Simulation summary

1. rutile SnO$_{2}$, point defect N$_{O}$, charge -1, atom: Sn with 1 N at 2.01 Å and 5 O at 2.09 to 2.10 Å, 2.0 Å from the defect: r2SCAN meta-GGA QTAIM atomic charge of Sn in the ground state 2.49 e, Bader charge difference Δq of Sn (defective minus pristine crystal) -0.09 e